Simulation summary

formula	symmetry	functional	incompressibility [GPa]
monoclinic Cs2KPdCl5F	Cm	SevenNet-l3i5 (machine-learned potential)	17
VCu7	Fm-3m	PET-OMat-S (machine-learned potential)	128
triclinic Pt2S2ClF3	P1	rVV10	23
InYAl	P63/mmc	HSE06 hybrid DFT	72